{"formula": "gaseous FeH(CO)2", "case": "name: dicarbonylhydridoiron", "xc": "ωB97M-V//ωB97X-D3(BJ)", "remark": "not checked against measurements; a ground state's spin is unsure; a structure keeps a stray imaginary mode", "adiabatic ionization energy (AIE) [eV]": 7.32}
{"formula": "gaseous AsI3", "case": "name: arsenic triiodide", "xc": "CCSD(T)//ωB97X-D3(BJ)", "remark": "not checked against measurements", "adiabatic ionization energy (AIE) [eV]": 8.90, "AEA [eV]": 2.20}
{"formula": "gaseous GaEtCl2", "case": "name: dichloro(ethyl)gallium", "xc": "PBE0-D3(BJ)//ωB97X-D3(BJ)", "remark": "not checked against measurements", "adiabatic ionization energy (AIE) [eV]": 9.54, "AEA [eV]": 1.16, "vertical electron detachment energy of the anion [eV]": 2.31}
{"formula": "gaseous RuBr2", "case": "name: ruthenium dibromide", "xc": "ωB97M-V//ωB97X-D3(BJ)", "remark": "not checked against measurements; a ground state's spin is unsure", "adiabatic ionization energy (AIE) [eV]": 9.41}
{"formula": "gaseous AsEt", "case": "name: ethylarsenic", "xc": "CCSD(T)//ωB97X-D3(BJ)", "adiabatic ionization energy (AIE) [eV]": 8.49}
{"formula": "gaseous SiClBrI2", "case": "name: bromochlorodiiodosilane", "xc": "B2GP-PLYP-D3(BJ)//ωB97X-D3(BJ)", "remark": "not checked against measurements", "adiabatic ionization energy (AIE) including structural rearrangement of the cation [eV]": 9.30, "VEA [eV]": 0.37, "AEA [eV]": 1.53, "vertical electron detachment energy of the anion [eV]": 2.67}
{"formula": "gaseous TaF3(OiPr)", "case": "name: trifluoro(isopropoxo)tantalum", "xc": "ωB97M-V//ωB97X-D3(BJ)", "remark": "not checked against measurements", "adiabatic ionization energy (AIE) [eV]": 6.43}
{"formula": "gaseous YMeCl", "case": "name: chloro(methyl)yttrium", "xc": "ωB97M-V//ωB97X-D3(BJ)", "remark": "not checked against measurements", "adiabatic ionization energy (AIE) [eV]": 6.11}
{"formula": "gaseous As(CF3)3", "case": "name: tris(trifluoromethyl)arsine", "xc": "r²SCAN-D4//ωB97X-D3(BJ)", "adiabatic ionization energy (AIE) [eV]": 10.18}
{"formula": "gaseous Pt(MeCp)", "case": "name: (methylcyclopentadienyl)platinum", "xc": "B2GP-PLYP-D3(BJ)//ωB97X-D3(BJ)", "remark": "this method's mean absolute error is over its lab check's limit", "adiabatic ionization energy (AIE) [eV]": 6.67}
{"formula": "gaseous Lu", "case": "name: lutetium atom", "xc": "ωB97M-V//ωB97X-D3(BJ)", "remark": "not checked against measurements; an atom's spin-orbit lowering may be too small", "adiabatic ionization energy (AIE) [eV]": 5.27}
{"formula": "gaseous BEtCl", "case": "name: chloro(ethyl)boron", "xc": "r²SCAN-D4//ωB97X-D3(BJ)", "adiabatic ionization energy (AIE) [eV]": 6.69}
{"formula": "gaseous MnO(OH)2", "case": "name: dihydroxooxomanganese", "xc": "CCSD(T)//ωB97X-D3(BJ)", "remark": "not checked against measurements; a large triples correction; spin-contaminated; a ground state's spin is unsure", "adiabatic ionization energy (AIE) [eV]": 9.72}
{"formula": "gaseous c-C4F8O", "case": "name: octafluorotetrahydrofuran", "xc": "ωB97M-V//ωB97X-D3(BJ)", "adiabatic ionization energy (AIE) [eV]": 11.78}
{"formula": "gaseous CoCl2(SMe2)", "case": "name: dichloro(dimethyl sulfide)cobalt", "xc": "ωB97M-V//ωB97X-D3(BJ)", "remark": "not checked against measurements; a ground state's spin is unsure", "adiabatic ionization energy (AIE) [eV]": 9.10}
{"formula": "gaseous CHI2", "case": "name: diiodomethyl radical", "xc": "B2GP-PLYP-D3(BJ)//ωB97X-D3(BJ)", "adiabatic ionization energy (AIE) [eV]": 7.68}
{"formula": "gaseous CH3SO3", "xc": "ωB97M-V//ωB97X-D3(BJ)", "remark": "not checked against measurements", "adiabatic ionization energy (AIE) including structural rearrangement of the cation [eV]": 8.56}
{"formula": "gaseous Mo(CO)", "case": "name: carbonylmolybdenum", "xc": "B2GP-PLYP-D3(BJ)//ωB97X-D3(BJ)", "remark": "this method's mean absolute error is over its lab check's limit", "adiabatic ionization energy (AIE) [eV]": 6.22}
{"formula": "gaseous nPrCOOH", "case": "name: butyric acid", "xc": "ωB97M-V//ωB97X-D3(BJ)", "remark": "not checked against measurements", "adiabatic ionization energy (AIE) including structural rearrangement of the cation [eV]": 9.32}
{"formula": "gaseous CH2C≡CH", "case": "name: propargyl radical", "xc": "PBE0-D3(BJ)//ωB97X-D3(BJ)", "adiabatic ionization energy (AIE) [eV]": 8.78}
{"formula": "gaseous VO(OH)3", "case": "name: trihydroxooxovanadium", "xc": "B2GP-PLYP-D3(BJ)//ωB97X-D3(BJ)", "remark": "not checked against measurements", "adiabatic ionization energy (AIE) [eV]": 11.13, "VEA [eV]": -0.08, "AEA [eV]": 1.04, "vertical electron detachment energy of the anion [eV]": 1.90}
{"formula": "gaseous RuO2H2", "case": "name: dihydridodioxoruthenium", "xc": "B2GP-PLYP-D3(BJ)//ωB97X-D3(BJ)", "remark": "not checked against measurements", "adiabatic ionization energy (AIE) including structural rearrangement of the cation [eV]": 9.98, "VEA [eV]": 1.10, "AEA [eV]": 1.75, "vertical electron detachment energy of the anion [eV]": 1.80}
{"formula": "gaseous (CH3)2CHNHCH(CH2)CH3", "xc": "ωB97M-V//ωB97X-D3(BJ)", "remark": "not checked against measurements", "adiabatic ionization energy (AIE) including structural rearrangement of the cation [eV]": 4.25}
{"formula": "gaseous CdCl2", "case": "name: cadmium dichloride", "xc": "B2GP-PLYP-D3(BJ)//ωB97X-D3(BJ)", "remark": "not checked against measurements", "adiabatic ionization energy (AIE) [eV]": 11.30, "VEA [eV]": 0.61, "AEA [eV]": 1.53, "vertical electron detachment energy of the anion [eV]": 2.62}
{"formula": "gaseous Si(O)HMe", "case": "name: hydrido(methyl)oxosilicon", "xc": "B2GP-PLYP-D3(BJ)//ωB97X-D3(BJ)", "remark": "not checked against measurements; the ion is at best metastable", "adiabatic ionization energy (AIE) [eV]": 9.98}
{"formula": "gaseous SnOF", "case": "name: fluorooxotin", "xc": "PBE0-D3(BJ)//ωB97X-D3(BJ)", "remark": "not checked against measurements; a ground state's spin is unsure", "adiabatic ionization energy (AIE) [eV]": 10.15}
{"formula": "gaseous W(PF3)2", "case": "name: bis(trifluorophosphine)tungsten", "xc": "r²SCAN-D4//ωB97X-D3(BJ)", "remark": "not checked against measurements; a ground state's spin is unsure", "adiabatic ionization energy (AIE) [eV]": 7.14}
{"formula": "gaseous Co(OH)", "case": "name: hydroxocobalt", "xc": "PBE0-D3(BJ)//ωB97X-D3(BJ)", "remark": "not checked against measurements", "adiabatic ionization energy (AIE) [eV]": 7.94, "VEA [eV]": 1.11, "AEA [eV]": 1.16, "vertical electron detachment energy of the anion [eV]": 1.25}
{"formula": "gaseous FeF2(CO)2", "case": "name: dicarbonyldifluoroiron", "xc": "ωB97M-V//ωB97X-D3(BJ)", "remark": "not checked against measurements; a ground state's spin is unsure", "adiabatic ionization energy (AIE) [eV]": 9.25}
{"formula": "gaseous Nb(NtBu)H2", "case": "name: (tert-butylimido)dihydridoniobium", "xc": "r²SCAN-D4//ωB97X-D3(BJ)", "remark": "not checked against measurements; a ground state's spin is unsure", "adiabatic ionization energy (AIE) including structural rearrangement of the cation [eV]": 7.01}
{"formula": "gaseous Sb(iPr)Cl", "case": "name: chloro(isopropyl)antimony", "xc": "ωB97M-V//ωB97X-D3(BJ)", "remark": "not checked against measurements", "adiabatic ionization energy (AIE) [eV]": 7.69}